Calculated properties

| crystal | symmetry | case | functional | result |
|---|---|---|---|---|
| Al2C | P63/mmc | - | rev-vdW-DF2 | lowest optical phonon frequency at Γ (imaginary shown as negative) 108.5 cm^-1 |
| Ta2WN3 | P-62c | constrained to the Ta2NbN3 lattice | DFT (PBEsol) | lowest optical phonon frequency at Γ (imaginary shown as negative) 103.2 cm^-1 |
| NiGeO3 | R-3 | - | r2SCAN meta-GGA | lowest optical phonon frequency at Γ (imaginary shown as negative) 179.0 cm^-1 |
| Ir2CuZn | P4mm | +0.75% uniaxial strain along [100] | r2SCAN meta-GGA | lowest optical phonon frequency at Γ (imaginary shown as negative) 111.5 cm^-1 |
| NaAgYInI6 | R3 | +2% biaxial strain in the (0001) plane | PET-MAD-S 1.6 (machine-learned potential) | lowest optical phonon frequency at Γ (imaginary shown as negative) 30.27 cm^-1 |
| CsIrSe2 | P-3m1 | - | r²SCAN+D3(BJ)-ATM | lowest optical phonon frequency at Γ (imaginary shown as negative) 55.14 cm^-1; relative permittivity εr (electronic contribution, averaged over directions) 8.988; orientationally averaged refractive index in the long-wavelength limit 2.998 |
| Sr4ZrPb3O12 | P-1 | (010) plane strained biaxially by -0.8% | r2SCAN meta-GGA | lowest optical phonon frequency at Γ (imaginary shown as negative) 76.27 cm^-1; relative permittivity εr (electronic contribution, averaged over directions) 5.021; orientationally averaged refractive index in the long-wavelength limit 2.241 |
| IrAgCu6 | P4/mmm | - | DFT (PBEsol) | lowest optical phonon frequency at Γ (imaginary shown as negative) 100.4 cm^-1; phonon-limited basal-plane resistivity at room temperature 7.433 uOhm cm; e-ph resistivity at room temperature (I ∥ c) 7.260 uOhm cm; e-ph coupling constant 0.156; average distance an electron travels between collisions at room temperature 16.48 nm |
| Mg3CdTe4 | P-4m2 | - | r2SCAN meta-GGA | lowest optical phonon frequency at Γ (imaginary shown as negative) 37.82 cm^-1 |
| YGaO2S | P4mm | - | PET-OMAD-S (machine-learned potential) | lowest optical phonon frequency at Γ (imaginary shown as negative) 150.9 cm^-1; isotropic average of the lattice thermal conductivity tensor at room temperature 13.70 W/(m K); κph(300 K) perpendicular to the c axis 15.92 W/(m K); κL,c(300 K) 9.267 W/(m K); average κL at room temperature (isotopically pure) 13.76 W/(m K) |
| Sr2AuZn | Amm2 | - | PET-MAD-S 1.6 (machine-learned potential) | lowest optical phonon frequency at Γ (imaginary shown as negative) 78.06 cm^-1 |
| CsAgF5 | C2/m | - | r2SCAN meta-GGA | lowest optical phonon frequency at Γ (imaginary shown as negative) 52.90 cm^-1 |
| 1T-SnS2 | - | - | BEEF-vdW | lowest optical phonon frequency at Γ (imaginary shown as negative) 189.3 cm^-1 |
| CaMgZn2Al | I-4m2 | (001)-plane biaxial strain: +1.5%, cell clamped out of plane | PET-OMat-S (machine-learned potential) | lowest optical phonon frequency at Γ (imaginary shown as negative) 100.6 cm^-1 |
| In5Ga2P5As2 | R3m | - | DFT (PBEsol) | lowest optical phonon frequency at Γ (imaginary shown as negative) 29.44 cm^-1 |
| Nb2GaC MAX phase | - | (11-20)-plane biaxial strain: +2.4%, cell clamped out of plane | PET-MAD-S 1.6 (machine-learned potential) | lowest optical phonon frequency at Γ (imaginary shown as negative) 70.72 cm^-1 |